| crystal | symmetry | system | method | result |
|---|---|---|---|---|
| SiGe7 | Amm2 | As substituting for Ge (site 2 of 5), 1 in 28 | DFT-PBE | unit-cell parameter a 4.084 Å; lattice parameter b 8.106 Å; c-axis lattice parameter 11.44 Å; mean distance between the dopant and its 4 nearest neighbours 2.548 Å; relative variation of the volume per atom 0.729 % |
| YInAlGaO$_6$ | R3 | - | DFT-PBEsol | unit-cell parameter a 5.316 Å; c-axis lattice parameter 13.69 Å; ρ 5.894 g cm⁻³; average nearest-neighbor distance ⟨d$_{NN}$⟩ 1.988 Å; average distance from Ga to its 6 nearest neighbors 2.045 Å; average distance from Al to its 6 nearest neighbors 1.951 Å |
| c-Si | - | substitutional indium impurity, 1 in 54 | DFT-PBEsol | unit-cell parameter a 5.456 Å; mean distance between the dopant and its 4 nearest neighbours 2.511 Å; relative variation of the volume per atom 1.032 % |
| In$_3$P$_2$Sb | P3m1 | tellurium at the antimony position, under +2% of biaxial strain in the (0001) plane ({111} on the underlying cubic axes), 1 in 4 | DFT-PBEsol | unit-cell parameter a 4.378 Å; mean distance between the dopant and its 4 nearest neighbours 2.885 Å; relative variation of the volume per atom 0.539 % |
| PtHg2GaPb2 | R-3m | Ge substituting for Ga, 1 in 4 | DFT-PBE | unit-cell parameter a 4.738 Å; c-axis lattice parameter 24.31 Å; mean distance between the dopant and its 8 nearest neighbours 2.962 Å; relative variation of the volume per atom 0.019 % |
| CuAl$_3$ | C2/m | gallium at the aluminum position (next to 8 Al and 4 Cu), 3.33% Ga | DFT-PBEsol | unit-cell parameter a 9.078 Å; lattice parameter b 2.784 Å; c-axis lattice parameter 4.761 Å; mean distance between the dopant and its 12 nearest neighbours 2.787 Å; relative variation of the volume per atom -0.051 % |
| Lu$_4$S$_5$O | C2 | arsenic at the sulfur position (site 3 of 3), 5% As | DFT-r2SCAN | unit-cell parameter a 11.43 Å; lattice parameter b 6.480 Å; c-axis lattice parameter 6.789 Å; mean distance between the dopant and its 4 nearest neighbours 2.825 Å; relative variation of the volume per atom 0.710 % |
| MnB$_2$ | P6/mmm | titanium at the manganese position, 1 in 8 | DFT-PBEsol | unit-cell parameter a 2.981 Å; c-axis lattice parameter 2.944 Å; mean distance between the dopant and its 12 nearest neighbours 2.284 Å; relative variation of the volume per atom 1.602 % |
| HfTiGeSi3 | C2 | - | DFT-r2SCAN | unit-cell parameter a 4.963 Å; lattice parameter b 8.508 Å; c-axis lattice parameter 5.044 Å; β (conventional cell) 119.4 deg |
| ordered NaTa$_{0.5}$Nb$_{0.5}$O$_3$ | R3 | lead at the sodium position (site 2 of 2), 1 in 6 | DFT-PBE | unit-cell parameter a 5.605 Å; c-axis lattice parameter 13.80 Å; mean distance between the dopant and its 6 nearest neighbours 2.693 Å; relative variation of the volume per atom 2.029 % |
| SiC | P3m1 | gallium at the silicon position (site 2 of 5), 1 in 20 | DFT-PBEsol | unit-cell parameter a 3.085 Å; c-axis lattice parameter 12.68 Å; mean distance between the dopant and its 4 nearest neighbours 1.990 Å; relative variation of the volume per atom 0.906 % |
| WO2F2 | - | sheet | DFT-PBEsol | unit-cell parameter a 5.440 Å; lattice parameter b 5.453 Å; thickness between the outermost atoms 3.629 Å |